Formula  Case  Method  Remark  Activation free energy at 25 °C (largest rise from the reactants or any earlier minimum) [kJ/mol]
In(OH)2(H2O)-PH2 + H2O2 reaction in water (In–P bond oxidation, cluster model of InP)  2 addl. explicit H2O, 1 M etchant, alt. path (not lowest found), stepwise oxidation  PBE0-D3(BJ)/SMD//B3LYP-D4  this method missed its lab check; the metal has fewer neighbors than in many solids, so may react far more easily than its film; the metal may hold too few waters; ωB97M-V's barriers on metals are below measured ones  122.4
aqueous cleavage of the Si-O bond of Si(OH)3-OPO(OH)2 (a cluster model of phosphosilicate glass) by OH⁻ with N(CH3)4⁺  with 3 extra waters treated explicitly, 1 mol L⁻¹ preassembled etchant, via an associative path other than the lowest path identified  PBE0-D3(BJ)/SMD//B3LYP-D4  this method missed its lab check  56.1